With r2SCAN+rVV10, we obtain for polar orthorhombic (Pca21) HfO<sub>2</sub> with V on 3.12% of the cation sites and N on 1.56% of the anion sites (zero stress, one Hf<sub>31</sub>VO<sub>63</sub>N SQS supercell, coherent switching path through the t-phase) (remark: the tetragonal structure is distorted) a cell volume per cation at the saddle point of 33.38 Å³ and a theoretical band gap (at the transition state) of 2.58 eV.
Calculations on Sr-doped antipolar orthorhombic Pbca HfO<sub>2</sub> with 3.12% Sr on the cation sites and 1.56% charge-compensating O vacancies on the O sites (epitaxially strained to the (111) plane of the polar phase at -3% biaxial strain, in its own lowest-energy orientation, single Hf<sub>31</sub>SrO<sub>63</sub> SQS) with r2SCAN+rVV10 yield an average volume per cation of 32.11 Å³ and a σ<sub>∥</sub> (mean in-plane stress, tensile positive) of -12.1 GPa.
Calculations on GaN (wurtzite, P6_3mc) ((0001) film strained biaxially by +1%, single-domain switching through the nonpolar layered hexagonal structure) with r2SCAN+rVV10 yield a cell volume per cation at the saddle point of 22.06 Å³, an axial ratio c/a at the transition state of 1.542 and a theoretical band gap (at the transition state) of 2.26 eV.
Calculations on tetragonal (P42/nmc) ZrO<sub>2</sub> co-doped with 9.38 at.% Y and 9.38 at.% V (cation basis) (fully relaxed Zr<sub>26</sub>Y<sub>3</sub>V<sub>3</sub>O<sub>64</sub> supercell, one special quasi-random structure) with r2SCAN+rVV10 yield an average volume per cation of 33.93 Å³.
Calculations on the polar Pca2₁ phase of ZrO<sub>2</sub> with 6.25 cat.% Ti (ε = +1% (biaxial), (111) film, Zr<sub>30</sub>Ti<sub>2</sub>O<sub>64</sub> SQS supercell, uniform P reversal, oxygen moving across the cation planes via a Pbcm structure) with r2SCAN+rVV10 yield a cell volume per cation at the saddle point of 33.40 Å³ and a theoretical band gap (at the transition state) of 3.49 eV.
Calculations on polar orthorhombic (Pca21) Hf<sub>0.5</sub>Zr<sub>0.5</sub>O<sub>2</sub> with In on 12.5% of the cation sites and Nb on 12.5% of the cation sites (fully relaxed Hf<sub>12</sub>Zr<sub>12</sub>In<sub>4</sub>Nb<sub>4</sub>O<sub>64</sub> supercell, one special quasi-random structure) with r2SCAN+rVV10 yield an average volume per cation of 33.42 Å³ and an avg. polar displacement of anions vs. ideal fluorite lattice sites of 0.284 Å.
Calculations on the tetragonal polymorph of HfO<sub>2</sub> (P42/nmc) with silicon replacing 6.25% of the host cations (epitaxially strained to the (111) plane of the polar phase at +2% biaxial strain, in its own lowest-energy orientation, single Hf<sub>30</sub>Si<sub>2</sub>O<sub>64</sub> SQS) with r2SCAN+rVV10 (remark: the tetragonal cell is distorted, and is tetragonal only on average) yield an average volume per cation of 33.32 Å³ and a σ<sub>∥</sub> (mean in-plane stress, tensile positive) of 1.6 GPa.
With r2SCAN+rVV10, we obtain for Nb-substituted orthorhombic Pca2_1 ZrO<sub>2</sub> (Nb on 12.5% of cation sites) compensated by vacancies on 3.12% of cation sites (σ = 0, one Zr<sub>27</sub>Nb<sub>4</sub>O<sub>64</sub> SQS supercell, coherent polarization reversal with polar/spacer layer exchange) a cell volume per cation at the saddle point of 33.89 Å³ and a theoretical band gap (at the transition state) of 3.57 eV.
Calculations on the polar Pca2₁ phase of ZrO<sub>2</sub> with 3.12 cat.% Ce (σ = 0, one Zr<sub>31</sub>CeO<sub>64</sub> SQS supercell, coherent polarization reversal with polar/spacer layer exchange) with r2SCAN+rVV10 yield a cell volume per cation at the saddle point of 34.20 Å³ and a theoretical band gap (at the transition state) of 2.62 eV.
With r2SCAN+rVV10, we obtain for Cr-substituted wurtzite AlN (25% cation-site substitution) (fully relaxed, one Al<sub>36</sub>Cr<sub>12</sub>N<sub>48</sub> SQS, uniform switching through the layered hexagonal (P6_3/mmc) structure) (remark: an electronic state is unsure) a cell volume per cation at the saddle point of 20.27 Å³ and an axial ratio c/a at the transition state of 1.315.
With r2SCAN+rVV10, we obtain for polar orthorhombic (Pca21) Hf<sub>0.5</sub>Zr<sub>0.5</sub>O<sub>2</sub> with Y on 6.25% of the cation sites and compensating vacancies on 1.56% of the O sites ((001) film, +1% biaxial strain, Hf<sub>15</sub>Zr<sub>15</sub>Y<sub>2</sub>O<sub>63</sub> SQS cell, homogeneous polarization switching with polar and spacer layers interchanged) a cell volume per cation at the saddle point of 34.60 Å³ and a theoretical band gap (at the transition state) of 3.82 eV.
With r2SCAN+rVV10, we obtain for antipolar orthorhombic Pbca HfO<sub>2</sub> with cation fractions of 3.12% lutetium and 3.12% tantalum (fully relaxed Hf<sub>30</sub>LuTaO<sub>64</sub> supercell, one special quasi-random structure) an average volume per cation of 32.91 Å³.
With r2SCAN+rVV10, we obtain for Ca/Ta co-substituted GaN in the layered hexagonal phase, kept flat, with cation-site fractions of 16.7% and 8.33%, respectively (fully relaxed Ga<sub>36</sub>Ca<sub>8</sub>Ta<sub>4</sub>N<sub>48</sub> supercell, one special quasi-random structure) an average volume per cation of 24.01 Å³ and a ratio of the c to the a lattice parameter of 1.334.
Calculations on polar orthorhombic (Pca21) HfO2 with Lu on 12.5% of the cation sites and compensating vacancies on 3.12% of the O sites (stress-free, one quasi-random Hf28Lu4O62 cell, uniform polarization reversal through the tetragonal structure) with r2SCAN+rVV10 (remark: the tetragonal structure is distorted) yield a cell volume per cation at the saddle point of 33.57 Å³ and a theoretical band gap (at the transition state) of 4.52 eV.
Calculations on tetragonal P42/nmc ZrO<sub>2</sub> with Ta substituting 6.25% of the cation sites and N substituting 3.12% of the anion sites (fully relaxed Zr<sub>30</sub>Ta<sub>2</sub>O<sub>62</sub>N<sub>2</sub> supercell, one special quasi-random structure) with r2SCAN+rVV10 yield an average volume per cation of 33.64 Å³.
With r2SCAN+rVV10, we obtain for polar orthorhombic (Pca21) Hf0.5Zr0.5O2 with Ta on 3.12% of the cation sites and N on 1.56% of the anion sites (stress-free, one quasi-random Zr16Hf15TaO63N cell) an average volume per cation of 33.45 Å³ and an avg. polar displacement of anions vs. ideal fluorite lattice sites of 0.286 Å.
With r2SCAN+rVV10, we obtain for polar orthorhombic (Pca21) Hf<sub>0.5</sub>Zr<sub>0.5</sub>O<sub>2</sub> with Gd on 12.5% of the cation sites and Ta on 12.5% of the cation sites (σ = 0, one Hf<sub>12</sub>Zr<sub>12</sub>Gd<sub>4</sub>Ta<sub>4</sub>O<sub>64</sub> SQS supercell, coherent polarization reversal with polar/spacer layer exchange) (remark: another path to the same state is lower; 4f levels left out) a cell volume per cation at the saddle point of 36.25 Å³ and a theoretical band gap (at the transition state) of 4.58 eV.
Calculations on B-substituted wurtzite GaN (6.25% cation-site substitution) (fully relaxed Ga<sub>45</sub>B<sub>3</sub>N<sub>48</sub> supercell, one special quasi-random structure) with r2SCAN+rVV10 yield an average volume per cation of 21.80 Å³, a ratio of the c to the a lattice parameter of 1.630 and a mean wurtzite internal parameter u of 0.3766.
With r2SCAN+rVV10, we obtain for La-doped monoclinic ZrO<sub>2</sub> (P21/c) with La on 6.25% of cation sites and charge-compensating vacancies on 1.56% of O sites (epitaxially strained to the (001) plane of the polar phase at +1% biaxial strain, in its own lowest-energy orientation, single Zr<sub>30</sub>La<sub>2</sub>O<sub>63</sub> SQS) an average volume per cation of 35.74 Å³ and a σ<sub>∥</sub> (mean in-plane stress, tensile positive) of 3.0 GPa.
Calculations on wurtzite-structure Zn<sub>0.67</sub>Mg<sub>0.33</sub>O with 2.08% cation-site occupancy by tin and 2.08% charge-compensating metal-site vacancies (fully relaxed Zn<sub>30</sub>Mg<sub>16</sub>SnO<sub>48</sub> supercell, one special quasi-random structure) with r2SCAN+rVV10 yield an average volume per cation of 23.47 Å³, a ratio of the c to the a lattice parameter of 1.558 and a mean wurtzite internal parameter u of 0.3946.
With r2SCAN+rVV10, we obtain for Al-substituted wurtzite Ga<sub>0.75</sub>Sc<sub>0.25</sub>N (33.3% cation-site substitution) (fully relaxed, one Ga<sub>20</sub>Al<sub>16</sub>Sc<sub>12</sub>N<sub>48</sub> SQS, uniform switching through the layered hexagonal (P6_3/mmc) structure) a cell volume per cation at the saddle point of 22.20 Å³, an axial ratio c/a at the transition state of 1.297 and a theoretical band gap (at the transition state) of 2.50 eV.
With r2SCAN+rVV10, we obtain for In-substituted wurtzite Ga<sub>0.75</sub>Sc<sub>0.25</sub>N (16.7% cation-site substitution) (fully relaxed, one Ga<sub>28</sub>Sc<sub>12</sub>In<sub>8</sub>N<sub>48</sub> SQS, uniform switching through the layered hexagonal (P6_3/mmc) structure) a cell volume per cation at the saddle point of 24.33 Å³, an axial ratio c/a at the transition state of 1.331 and a theoretical band gap (at the transition state) of 1.66 eV.
Calculations on polar orthorhombic (Pca21) Hf<sub>0.5</sub>Zr<sub>0.5</sub>O<sub>2</sub> with Ga on 12.5% of the cation sites and Ta on 12.5% of the cation sites (zero stress, one Hf<sub>12</sub>Zr<sub>12</sub>Ga<sub>4</sub>Ta<sub>4</sub>O<sub>64</sub> SQS supercell, coherent switching path through the t-phase) with r2SCAN+rVV10 (remark: the tetragonal structure is distorted) yield a cell volume per cation at the saddle point of 33.26 Å³ and a theoretical band gap (at the transition state) of 4.18 eV.
Calculations on rock salt Ga0.75Sc0.25N with Y on 12.5% of the cation sites (stress-free, one quasi-random Ga30Sc12Y6N48 cell) with r2SCAN+rVV10 yield an average volume per cation of 21.46 Å³.
With r2SCAN+rVV10, we obtain for polar orthorhombic (Pca21) ZrO2 with Y on 12.5% of the cation sites and Nb on 12.5% of the cation sites (stress-free, one quasi-random Zr24Y4Nb4O64 cell, uniform polarization reversal with the polar and spacer layers swapping roles) a cell volume per cation at the saddle point of 34.39 Å³ and a theoretical band gap (at the transition state) of 3.63 eV.
Calculations on Be-doped wurtzite Al<sub>0.75</sub>Sc<sub>0.25</sub>N with 12.5% cation substitution and compensating N vacancies on 4.17% of N sites (fully relaxed Al<sub>30</sub>Sc<sub>12</sub>Be<sub>6</sub>N<sub>46</sub> supercell, one special quasi-random structure) with r2SCAN+rVV10 yield an average volume per cation of 22.05 Å³, a ratio of the c to the a lattice parameter of 1.549 and a mean wurtzite internal parameter u of 0.3923.
Calculations on wurtzite AlN with 8.33% Zn and 8.33% Sn on the cation sublattice (fully relaxed Al<sub>40</sub>Zn<sub>4</sub>Sn<sub>4</sub>N<sub>48</sub> supercell, one special quasi-random structure) with r2SCAN+rVV10 yield an average volume per cation of 21.67 Å³, a ratio of the c to the a lattice parameter of 1.604 and a mean wurtzite internal parameter u of 0.3816.
With r2SCAN+rVV10, we obtain for planar-constrained hexagonal h-GaN with 16.7% of the cations replaced by Gd (film constrained in plane to the (0001) net of the wurtzite phase, equibiaxial strain +1%, alloy modeled by one Ga<sub>40</sub>Gd<sub>8</sub>N<sub>48</sub> SQS) an average volume per cation of 24.28 Å³, a ratio of the c to the a lattice parameter of 1.528 and a σ<sub>∥</sub> (mean in-plane stress, tensile positive) of -10.6 GPa.
Calculations on tetragonal P42/nmc HfO<sub>2</sub> with Al substituting 6.25% of the cation sites and F substituting 3.12% of the anion sites (fully relaxed Hf<sub>30</sub>Al<sub>2</sub>O<sub>62</sub>F<sub>2</sub> supercell, one special quasi-random structure) with r2SCAN+rVV10 yield an average volume per cation of 32.89 Å³.
With r2SCAN+rVV10, we obtain for wurtzite AlN with Ca on 8.33% of the cation sites and Si on 8.33% of the cation sites ((0001) film at -1% biaxial strain, one quasi-random Al40Ca4Si4N48 cell) an average volume per cation of 21.21 Å³, a ratio of the c to the a lattice parameter of 1.630, a mean wurtzite internal parameter u of 0.3787 and a σ<sub>∥</sub> (mean in-plane stress, tensile positive) of -4.3 GPa.
With r2SCAN+rVV10, we obtain for Y-substituted wurtzite Al<sub>0.67</sub>Sc<sub>0.33</sub>N (16.7% cation-site substitution) ((0001) thin film under -1% biaxial strain, one quasirandom Al<sub>24</sub>Sc<sub>16</sub>Y<sub>8</sub>N<sub>48</sub> supercell) an average volume per cation of 25.00 Å³, a ratio of the c to the a lattice parameter of 1.508, a mean wurtzite internal parameter u of 0.4015 and a σ<sub>∥</sub> (mean in-plane stress, tensile positive) of -2.1 GPa.
With r2SCAN+rVV10, we obtain for the polar Pca2₁ phase of ZrO<sub>2</sub> with 6.25 cat.% Sn (fully relaxed Zr<sub>30</sub>Sn<sub>2</sub>O<sub>64</sub> supercell, one special quasi-random structure) an average volume per cation of 33.90 Å³ and an avg. polar displacement of anions vs. ideal fluorite lattice sites of 0.279 Å.